Calculated properties

hexagonal K3Sb(0001)/cubic Si(111) heterointerface, fit 4 by r2SCAN+rVV10 with HSE06 band edges → valence-band edge of K3Sb above that of Si 0.205 eV, conduction-band edge of K3Sb above that of Si -0.0418 eV
hexagonal Na3Sb(0001)/trigonal La2O3(0001) by r2SCAN+rVV10 → work per unit area to separate the interface into two free surfaces 0.507 J/m², minimum distance across the interface d_min 2.25 angstrom, interface dipole Δ -0.478 eV
body-centered cubic V(100)/orthorhombic Na3AgO2(110) by r2SCAN+rVV10 (remark: this method failed a lab check: work of separation) → work per unit area to separate the interface into two free surfaces 1.64 J/m²
cubic AgBr(100)/cubic NaCl(100) by r2SCAN+rVV10 → work per unit area to separate the interface into two free surfaces 0.501 J/m², minimum distance across the interface d_min 2.86 angstrom, interface dipole Δ 0.877 eV
Au/GaP(001) by r²SCAN → interface energy per unit area 0.661 J/m²
P42/mnm SnO2(100) on P42/mnm MgSb2O6(100) by r2SCAN+rVV10 with HSE06 band edges → valence-band edge of SnO2 above that of MgSb2O6 0.167 eV, conduction-band edge of SnO2 above that of MgSb2O6 -0.252 eV
Ge/AlAsSb (25% Sb) heterojunction grown on GaAs(110) by HSE06 + SOC → valence-band edge of Ge above that of AlAs0.75Sb0.25 0.745 eV, computed band gap of Ge 0.711 eV, computed band gap of AlAs0.75Sb0.25 1.26 eV
ThSiTe (space group I4/mmm) by r2SCAN+rVV10 → ΔE_f -1.02 eV atom⁻¹
ZnS0.6875Te0.3125/Ge on GaAs(110) by HSE06 + SOC (remark: this method failed a lab check: barrier for electrons) → conduction-band edge of Ge above that of ZnS0.6875Te0.3125 -0.0731 eV
Mo3Sn/amorphous SiO2 by r2SCAN with HSE06 band edges (remark: a learned potential made the glass; doubtful) → Schottky barrier height for holes 5.14 eV
cubic YH2(111)/rhombohedral Bi2GeTe4(0001) by r2SCAN+rVV10 → minimum distance across the interface d_min 2.93 angstrom, interface dipole Δ -2.02 eV
cubic KBr(100)/orthorhombic Ca3VN3(100) heterointerface by r2SCAN+rVV10 with HSE06 band edges → valence-band edge of KBr above that of Ca3VN3 -3.76 eV, conduction-band edge of KBr above that of Ca3VN3 -0.148 eV
orthorhombic NiSi(001)/hexagonal Ti(10-10) by r2SCAN+rVV10 → work per unit area to separate the interface into two free surfaces 4.41 J/m², minimum distance across the interface d_min 2.42 angstrom, contact potential 0.680 eV
I41/amd YSi2(001) on P21/c Pb2O3(10-1) by r2SCAN+rVV10 (remark: this method failed a lab check: work of separation) → work per unit area to separate the interface into two free surfaces 3.51 J/m²
t-ZrO2(100)/rhombohedral CdCN2(01-12) by r2SCAN+rVV10 → work per unit area to separate the interface into two free surfaces 1.67 J/m², minimum distance across the interface d_min 2.30 angstrom, interface dipole Δ 0.0599 eV
P-6c2 BaTiSi3O9(0001) on Fm-3m Na2O(111) by r2SCAN+rVV10 → work per unit area to separate the interface into two free surfaces 0.548 J/m², minimum distance across the interface d_min 2.28 angstrom, interface dipole Δ 2.48 eV
InP/ZnMgSe (6.25% Zn) heterojunction grown on ZnSe0.3125Te0.6875(110) by HSE06 + SOC → valence-band edge of InP above that of Zn0.0625Mg0.9375Se 1.35 eV, computed band gap of InP 1.23 eV, computed band gap of Zn0.0625Mg0.9375Se 3.35 eV
α-CaF2(110)/orthorhombic SrBi2Ta2O9(100) heterointerface by r2SCAN+rVV10 with HSE06 band edges → valence-band edge of CaF2 above that of SrBi2Ta2O9 -2.53 eV, conduction-band edge of CaF2 above that of SrBi2Ta2O9 3.23 eV
Im-3m W(111) on P63/mcm Ti5Si3(0001) by r2SCAN+rVV10 → work per unit area to separate the interface into two free surfaces 5.80 J/m², minimum distance across the interface d_min 2.52 angstrom, contact potential 1.41 eV
HfN(100)/1L-GaSe contact by r2SCAN+rVV10 with HSE06 band edges (remark: the sheet didn't stay whole; this method failed a lab check: a barrier's change between two contacts, against spectra) → Schottky barrier height for electrons 0.911 eV, Schottky barrier height for holes 2.08 eV
cubic FeCo(110)/hexagonal WSe2(0001) by r2SCAN+rVV10 (remark: this method failed a lab check: work of separation) → work per unit area to separate the interface into two free surfaces 0.970 J/m²
rhombohedral Sb2Te3(0001)/trigonal SrZn2P2(0001) heterointerface by r2SCAN+rVV10 with HSE06 band edges → valence-band edge of Sb2Te3 above that of SrZn2P2 -0.296 eV, conduction-band edge of Sb2Te3 above that of SrZn2P2 -1.53 eV
rhombohedral RbLuO2(10-14)/rhombohedral BaGeF6(10-10) heterointerface by r2SCAN+rVV10 with HSE06 band edges → valence-band edge of RbLuO2 above that of BaGeF6 5.55 eV, conduction-band edge of RbLuO2 above that of BaGeF6 2.16 eV
Ge/SiGe (40.625% Ge) heterojunction grown on Si0.25Ge0.75(001) by HSE06 + SOC → conduction-band edge of Si0.59375Ge0.40625 above that of Ge -0.390 eV, valence-band edge of Ge above that of Si0.59375Ge0.40625 0.459 eV, computed band gap of Ge 0.704 eV, computed band gap of Si0.59375Ge0.40625 0.772 eV
tetragonal ZnSiAs2(100)/layered perovskite Ca3Ti2O7(100) by r2SCAN+rVV10 → work per unit area to separate the interface into two free surfaces 0.474 J/m², minimum distance across the interface d_min 1.90 angstrom, interface dipole Δ 3.17 eV
Pt3Si on Ge(001) by r2SCAN with HSE06 band edges → Schottky barrier height for electrons 0.623 eV, Schottky barrier height for holes 0.0301 eV
hexagonal K3Bi(0001)/cubic Ge(111) by r2SCAN+rVV10 → work per unit area to separate the interface into two free surfaces 0.801 J/m², minimum distance across the interface d_min 2.74 angstrom, interface dipole Δ -2.68 eV
cubic TmAu(111)/trigonal TiTe2(0001) by r2SCAN+rVV10 → work per unit area to separate the interface into two free surfaces 1.44 J/m², minimum distance across the interface d_min 2.90 angstrom, contact potential -2.29 eV
trigonal CaIr2P2(10-10)/orthorhombic TiP2S6(110) by r2SCAN+rVV10 → work per unit area to separate the interface into two free surfaces 1.01 J/m², minimum distance across the interface d_min 2.23 angstrom, interface dipole Δ -2.79 eV
hexagonal WSe2(0001)/rhombohedral MgPdF6(0001) heterointerface by r2SCAN+rVV10 with HSE06 band edges → valence-band edge of WSe2 above that of MgPdF6 3.79 eV, conduction-band edge of WSe2 above that of MgPdF6 0.969 eV
cubic SiGe(110)/orthorhombic SnS(100) heterointerface by r2SCAN+rVV10 with HSE06 band edges → valence-band edge of SiGe above that of SnS 0.194 eV, conduction-band edge of SiGe above that of SnS -0.0266 eV
hexagonal TaSi2(10-10)/tetragonal Rb2CaH4(001) by r2SCAN+rVV10 (remark: this method failed a lab check: work of separation) → work per unit area to separate the interface into two free surfaces 0.978 J/m²